First-principles data

Pb2RuTaO6 [No. 123] was studied in MACE-MPA-0 (machine-learned potential), where its minimum optical phonon frequency ω_min at the Γ point (imaginary modes negative) equals -63.70 cm-1.

Within DFT-PBEsol, Ti2AlC [No. 194] (with the lattice vectors of V2AlC) is found to have an electronic density of states near the Fermi level (within about 0.2 eV) of 0.359 states/eV per atom.